Formula, Symmetry, System, Method, Remark, Result
GaAl2B3N6, P3m1, -, r2SCAN, -, lowest optical phonon at the zone centre (negative if imaginary) 110.2 cm⁻¹; mean electronic relative permittivity 4.753; long-wavelength refractive index (mean over directions) 2.180; birefringence (extraordinary less ordinary index) 0.002
β-quartz GeO2, P6_222, -, mBJ, doubtful, hole mass (harmonic mean over directions) 5.518 m_e
SnSiGe2O8, P-1, -, PBEsol, doubtful: it includes the strain energy of another functional's geometry, energy of formation -1.94 eV per atom
Mg3CdS4, P-43m, -, PBE0@PBE, -, calculated band gap 4.45 eV
GeSc2SeTe3, Imm2, (100) plane strained biaxially by +3%, PBE, -, lattice constant a 5.771 Å; lattice constant b 6.064 Å; lattice constant c 11.85 Å; density 5.001 g/cm³; mean distance to the nearest neighbour 2.783 Å; shortest distance from Se to its first shell of neighbours 2.552 Å
IrRhPt6, P-6m2, (0001) plane strained biaxially by -3.6%, PBEsol, -, "density of states within about 0.2 eV of the Fermi level 1.527 states/eV per atom; energy relative to the unstrained cell 71.84 meV/atom; mean in-plane stress, positive in tension -24.33 GPa"
ZrSnS4, P3m1, +3% [1-100]/[0001] shear strain, HSE06@PBE, -, calculated smallest direct gap 2.493 eV
Lu2MnPtO6, P2_1/c, -, PBE+U, -, volume 11.8 Å³ per atom